First-principles data

Crystal  Space group  System  Theory  Work function [eV]
tetragonal MoAs2(100) surface  I4/mmm  6.7 Å slab  RPBE  4.3